With r²SCAN+SOC, we obtain for NbN (space group Fm-3m) (remark: doubtful: it includes the strain energy of another functional's geometry) an energy relative to the WC type structure of 225.2 meV/atom.